| Crystal | Space group | System | Functional | Remark | Substitution energy E_sub [eV] |
|---|---|---|---|---|---|
| ordered Cd0.25Hg0.25Zn0.5Te | P-4m2 | Sb(Hg), substituted fraction x = 1/4 | r2SCAN | - | 2.19 |
| Ga5Al3N5P3 | P3m1 | In substituting for Ga (site 4 of 5), 1 in 15 | HSE06 | - | 1.83 |
| Al2Ti2GeO9 | C2/m | H(O) (site 3 of 7), substituted fraction x = 1/18 | LDA | doubtful: it includes the strain energy of another functional's geometry | 4.02 |
| V2CdCl6 | C2/m | Cr substituting for V, 1 in 6 | r²SCAN+rVV10 | not the ground state | 1.06 |
| ordered Mg2In2.5Ga0.5 | P4/mmm | Ge(Ga), substituted fraction x = 1/4 | r2SCAN | doubtful | 0.38 |
| SrAgSi | I-4m2 | Pd(Ag), substituted fraction x = 1/10 | HSE06 | - | -1.21 |
| CuAu-ordered copper indium sulfide | - | Bi(S), substituted fraction x = 1/16 | LDA | doubtful: it includes the strain energy of another functional's geometry | 2.46 |
| Mo3B2 | P4/mbm | Gd substituting for Mo (12-fold site), 1 in 18 | MACE-MPA-0 (machine-learned potential) | - | 1.68 |